DFT results

Compound & Space group & System & Method & Remark & Valence band maximum below the vacuum level [eV] \\
\hline
trigonal GePbC (11$\bar{2}$0) surface & P$\bar{3}$m1 & film thickness 3.9 Å & r2SCAN & - & 4.6 \\
tetragonal Rb$_2$AgBiCl$_6$ (100) surface & I4/m & film thickness 7.3 Å & HISS & - & 7.6 \\
monoclinic Ca$_3$N$_2$ (100) surface & C2/m & film thickness 19.4 Å & r2SCAN+rVV10 & - & 2.7 \\
monoclinic Cu$_2$HgIn$_2$S$_5$ (010) surface & Cm & film thickness 5.9 Å & PBEsol & - & 4.8 \\
Sr2GaNbO6 & I4/m & (100) surface, 8.3 Å film & r2SCAN & - & 6.0 \\
InGaS2Se & Cmc21 & sheet, 3 layers & HSEsol & doubtful: the cell may not be fully relaxed & 7.0 \\
orthorhombic CdHg$_2$SSe$_2$ (100) surface & Cmc2$_1$ & film thickness 12.8 Å & r2SCAN & - & 5.9 \\
monoclinic RbAgHgTe$_2$ (100) surface & C2/m & film thickness 13.7 Å & LDA & - & 4.1 \\